When Cs2TaNbO6 (Pmm2) is calculated with r2SCAN, the maximum first-shell Nb–neighbour separation r_max is 1.986 Å. When TaNbO5 (Pmm2) is calculated with PBEsol, the maximum first-shell Nb–neighbour separation r_max is 2.197 Å. We ran PBE on ordered Ta1.5Nb0.5O5 (Pmm2) (+2% biaxial strain in the (100) plane) and found that its maximum first-shell Nb–neighbour separation r_max is 2.298 Å and its strain perpendicular to the (100) plane is -0.327 %. We ran PBE on Nb3B4 (Immm) (-2% biaxial strain in the (001) plane) and found that its maximum first-shell Nb–neighbour separation r_max is 2.624 Å and its strain perpendicular to the (001) plane is 1.187 %. When HfTaNb2C4 (C2/m) (-3% biaxial strain in the (001) plane) is calculated with PBEsol, the maximum first-shell Nb–neighbour separation r_max is 2.267 Å and the strain perpendicular to the (001) plane is 1.703 %. We ran PBEsol on ordered Ta0.5Nb1.5Se3 (Pm) (-1% biaxial strain in the (001) plane) and found that its maximum first-shell Nb–neighbour separation r_max is 2.938 Å and its strain perpendicular to the (001) plane is 0.862 %. When Nb3AsP2 (Imm2) (-1% uniaxial strain along [100]) is calculated with PBE, the maximum first-shell Nb–neighbour separation r_max is 2.628 Å and the mean strain normal to the load axis is 0.350 %. When ordered Ta0.75Nb0.25Ru (Pmmm) is calculated with r2SCAN, the maximum first-shell Nb–neighbour separation r_max is 3.404 Å. We ran r²SCAN+D3(BJ) on NbW2MoS5Te3 (Pm) (-1% biaxial strain in the (001) plane) and found that its maximum first-shell Nb–neighbour separation r_max is 2.400 Å and its strain perpendicular to the (001) plane is 0.596 %. We ran r2SCAN on HfZr4NbN6 (Cm) (+1.5% biaxial strain in the (001) plane) and found that its maximum first-shell Nb–neighbour separation r_max is 2.296 Å and its strain perpendicular to the (001) plane is -0.906 %. We ran PBEsol on ordered Ta0.25Nb0.75S2 (P2/m) (+0.75% biaxial strain in the (001) plane) and found that its maximum first-shell Nb–neighbour separation r_max is 2.516 Å and its strain perpendicular to the (001) plane is -0.751 %. We ran PBE on Hf2ZrNbO8 (Pmm2) (+1.5% uniaxial strain along [100]) and found that its maximum first-shell Nb–neighbour separation r_max is 2.064 Å and its mean strain normal to the load axis is -0.478 %. When NbAsI (Cm) (-1.5% uniaxial strain along [100]) is calculated with PBE, the maximum first-shell Nb–neighbour separation r_max is 3.141 Å and the mean strain normal to the load axis is 0.986 %. When TaNb2Ru9 (Cmmm) is calculated with r2SCAN, the maximum first-shell Nb–neighbour separation r_max is 2.742 Å. We ran PBE on TaNb3As2P2 (Cm) (+0.8% uniaxial strain along [100]) and found that its maximum first-shell Nb–neighbour separation r_max is 2.637 Å and its mean strain normal to the load axis is -0.204 %. When TaNb2 (Fmmm) (-0.8% biaxial strain in the (001) plane) is calculated with PBE, the maximum first-shell Nb–neighbour separation r_max is 2.887 Å and the strain perpendicular to the (001) plane is 1.027 %. We ran PBEsol on Nb2AsP (Imm2) (-1.5% uniaxial strain along [010]) and found that its maximum first-shell Nb–neighbour separation r_max is 2.597 Å and its mean strain normal to the load axis is 0.567 %. We ran PBE on TiNb3Ru4 (Cmmm) (-2% uniaxial strain along [100]) and found that its maximum first-shell Nb–neighbour separation r_max is 3.287 Å and its mean strain normal to the load axis is 0.826 %. When NbMo3Se8 (Pmm2) (-1.5% uniaxial strain along [001]) is calculated with r²SCAN+D3(BJ), the maximum first-shell Nb–neighbour separation r_max is 2.570 Å and the mean strain normal to the load axis is 0.336 %. We ran PBEsol on NbVN2 (Pmm2) (-1.5% uniaxial strain along [100]) and found that its maximum first-shell Nb–neighbour separation r_max is 2.242 Å and its mean strain normal to the load axis is 0.321 %. We ran PBE on Li2TaNbO6 (C2) (-3% biaxial strain in the (001) plane) and found that its maximum first-shell Nb–neighbour separation r_max is 2.024 Å and its strain perpendicular to the (001) plane is -0.981 %. We ran r2SCAN on ordered Ta0.2Nb0.8N (C2/m) (at 10 GPa) and found that its maximum first-shell Nb–neighbour separation r_max is 2.370 Å and its relative volume change is -3.028 %. When NbSnPtS6 (Cm) (-2.4% biaxial strain in the (010) plane) is calculated with PBE+D3(BJ), the maximum first-shell Nb–neighbour separation r_max is 2.594 Å and the strain perpendicular to the (010) plane is 1.015 %. We ran PBEsol on InNbO4 (Cmmm) (-1% biaxial strain in the (001) plane) and found that its maximum first-shell Nb–neighbour separation r_max is 2.016 Å and its strain perpendicular to the (001) plane is 0.639 %. When Ta2Nb2TiC5 (Cm) (-2.4% biaxial strain in the (010) plane) is calculated with PBE, the maximum first-shell Nb–neighbour separation r_max is 2.253 Å and the strain perpendicular to the (010) plane is 1.487 %. When LaLuTaNbO8 (P2) (-2% biaxial strain in the (010) plane) is calculated with r2SCAN, the maximum first-shell Nb–neighbour separation r_max is 1.952 Å and the strain perpendicular to the (010) plane is 2.131 %. When ordered Ta0.5Nb0.5P (Pmm2) (-0.5% biaxial strain in the (010) plane) is calculated with r2SCAN, the maximum first-shell Nb–neighbour separation r_max is 2.536 Å and the strain perpendicular to the (010) plane is 0.405 %. We ran PBE+D3(BJ) on Ta2NbSe2Te4 (Cm) (+0.75% uniaxial strain along [001]) and found that its maximum first-shell Nb–neighbour separation r_max is 3.168 Å and its mean strain normal to the load axis is -0.157 %. When ScNbO4 (Cmmm) is calculated with PBE, the maximum first-shell Nb–neighbour separation r_max is 2.025 Å. When Ta2NbSi6 (C222) (+1.6% biaxial strain in the (001) plane) is calculated with PBE, the maximum first-shell Nb–neighbour separation r_max is 2.889 Å and the strain perpendicular to the (001) plane is -0.522 %. When Nb2CN (Pmmn) (+2% uniaxial strain along [001]) is calculated with PBEsol, the maximum first-shell Nb–neighbour separation r_max is 2.275 Å and the mean strain normal to the load axis is -0.539 %. When baddeleyite-type NbNO (P21/c) (-3% uniaxial strain along [001]) is calculated with PBE, the maximum first-shell Nb–neighbour separation r_max is 2.176 Å and the mean strain normal to the load axis is 0.720 %.